| Crystal | Symmetry | Theory | Formation energy [eV per atom] |
|---|---|---|---|
| NiBaCl6 | #166 | r2SCAN meta-GGA | -1.41 |